Calculated properties

AlCuAgPt (space group Pmmm); EAM (force field) (remark: doubtful: it relaxed to a cell whose proportions differ from the given one's by over 8%); shear modulus (Hill average) 52.47 GPa; Young's modulus (Hill average) 140.2 GPa; Poisson's ratio (Hill average) 0.336; longitudinal speed of sound in a polycrystal 4.356 km/s; transverse speed of sound in a polycrystal 2.167 km/s; elastic Debye temperature 296.1 K
ordered In0.5Ga0.5S0.125Se0.875 (space group P3m1), (0001)-plane biaxial strain: -0.75%; SevenNet-l3i5+D3(BJ) (machine-learned potential); energy relative to the unstrained cell 0.841 meV/atom; mean in-plane stress, positive in tension -0.675 GPa
ordered In0.5Al0.5SbN2 (space group P-4m2); DFT-PBEsol; density of states within about 0.2 eV of the Fermi level 0.351 states/eV per atom
TiZrHfN3 (space group P3m1), (0001)-plane biaxial strain: +2.25%; r2SCAN+rVV10; density of states within about 0.2 eV of the Fermi level 0.343 states/eV per atom
CuAu-ordered GaAs0.5Sb0.5; PBE+D3; volume 27 Å³ per atom
ordered In0.4Ga0.2Al0.4N (space group R3m); PET-OMat-S (machine-learned potential); formation energy -0.6 eV per atom
ordered Al0.5In0.5CuO2 (space group P-3m1), -2.4% biaxial (0001) strain at constant perpendicular cell length; MACE-MPA-0+D3(BJ) (machine-learned potential); energy relative to the unstrained cell 12.11 meV/atom; mean in-plane stress, positive in tension -7.223 GPa
MoSiC2 (space group P6_3mc), (0001)-plane biaxial strain: -2%; PW91; volume 11 Å³ per atom